r2SCAN predicts that Mg at the Nb position (MgNb) in hexagonal Nb3Te4 (niobium telluride) (space group #176) (1 out of 18) has an energy of substitution of 0.09 eV.